Computed values

According to r²SCAN+rVV10, ZnIn2SeS3 in P1, #1 (evaluated at temperature T = 300 K) has a phonon frequency below which 50% of the heat is carried of 37 cm-1 and a phonon frequency below which 90% of the heat is carried of 67 cm-1.
According to r2SCAN meta-GGA, CuAl2O4 in Cm, #8 (evaluated at temperature T = 300 K) has a phonon frequency below which 50% of the heat is carried of 71 cm-1 and a phonon frequency below which 90% of the heat is carried of 270 cm-1.
At the r2SCAN meta-GGA level, MgHgS2 in P-4m2 (at 300 K) shows a phonon frequency below which 50% of the heat is carried of 91 cm-1 and a phonon frequency below which 90% of the heat is carried of 174 cm-1.
At the r2SCAN meta-GGA level, Ga8As7N in F-43m, #216 (evaluated at temperature T = 600 K) shows a phonon frequency below which 50% of the heat is carried of 54 cm-1 and a phonon frequency below which 90% of the heat is carried of 103 cm-1.
According to r²SCAN+U, Cu2FeAsO6 in P1 (at 600 K) has a phonon frequency below which 50% of the heat is carried of 80 cm-1 and a phonon frequency below which 90% of the heat is carried of 211 cm-1.
According to r2SCAN meta-GGA, ZnBe3Te4 in P-43m, #215 (evaluated at temperature T = 300 K) has a phonon frequency below which 50% of the heat is carried of 52 cm-1 and a phonon frequency below which 90% of the heat is carried of 108 cm-1.
According to r2SCAN meta-GGA, BiMg2IrO8 in Cmmm, #65 (evaluated at temperature T = 600 K) has a phonon frequency below which 50% of the heat is carried of 66 cm-1 and a phonon frequency below which 90% of the heat is carried of 175 cm-1.
According to r2SCAN meta-GGA, Pr3Si2S8I in C2/c, #15 (evaluated at temperature T = 300 K) has a phonon frequency below which 50% of the heat is carried of 33 cm-1 and a phonon frequency below which 90% of the heat is carried of 114 cm-1.
At the r2SCAN meta-GGA level, Sn3(P2O7)2 in P2_1/c, #14 (evaluated at temperature T = 600 K) shows a phonon frequency below which 50% of the heat is carried of 36 cm-1 and a phonon frequency below which 90% of the heat is carried of 246 cm-1.
At the r2SCAN meta-GGA level, L12 Pt3In in Pm-3m, #221 (evaluated at temperature T = 300 K) shows a phonon frequency below which 50% of the heat is carried of 54 cm-1 and a phonon frequency below which 90% of the heat is carried of 120 cm-1.
According to r2SCAN meta-GGA, orthorhombic-I ZrO2 (evaluated at temperature T = 300 K) has a phonon frequency below which 50% of the heat is carried of 85 cm-1 and a phonon frequency below which 90% of the heat is carried of 224 cm-1.
According to r²SCAN+U, SrV2(P2O7)2 in P-1, #2 (evaluated at temperature T = 600 K) has a phonon frequency below which 50% of the heat is carried of 96 cm-1 and a phonon frequency below which 90% of the heat is carried of 507 cm-1.
According to r2SCAN meta-GGA, tetragonal Ba2YCu3O6 in P4/mmm (at 600 K) has a phonon frequency below which 50% of the heat is carried of 76 cm-1 and a phonon frequency below which 90% of the heat is carried of 311 cm-1.
At the r²SCAN+rVV10 level, Ba4SiP4 in P-43n, #218 (evaluated at temperature T = 600 K) shows a phonon frequency below which 50% of the heat is carried of 29 cm-1 and a phonon frequency below which 90% of the heat is carried of 47 cm-1.
According to r2SCAN meta-GGA, La6MnSn2S14 in P3, #143 (evaluated at temperature T = 600 K) has a phonon frequency below which 50% of the heat is carried of 33 cm-1 and a phonon frequency below which 90% of the heat is carried of 63 cm-1.
At the r2SCAN meta-GGA level, keutschite (AgCu2AsS4) (evaluated at temperature T = 300 K) shows a phonon frequency below which 50% of the heat is carried of 31 cm-1 and a phonon frequency below which 90% of the heat is carried of 89 cm-1.